bare Ir(111), surface Ir atom (bonded to 9 Ir, and to S of the adsorbate; 0.1 Å above the adsorbate-free surface's top heavy atom; one of 3 alike) beside reacted COS (split into CO (on Ir) and S (on Ir)), coverage 0.98 per nm²; r2SCAN ΔSCF on r2SCAN+rVV10 geometries (remark: its lab check passed, but had no case like this; other products may be lower); BE(Ir 4f7/2) relative to the Fermi edge with single-line experimental calibration 60.53 eV; XPS chemical shift of Ir 4f7/2 from the substrate component -0.28 eV; Ir 4f7/2 initial-state shift vs. the substrate line -0.35 eV; final-state term of ΔE_B(Ir 4f7/2) relative to the substrate peak 0.07 eV